BaAuIn₂Ge in I4mm, #107, neutral In monovacancy (V(In)), 25 atoms/cell | r²SCAN | mean outward relaxation of the nearest neighbours around the defect 0.135 Å | maximum host-atom displacement 0.192 Å
Sr₂MgIn₇ in P4̄m2, #115 | r²SCAN | unit-cell parameter a 4.806 Å | cell parameter along the c axis 12.39 Å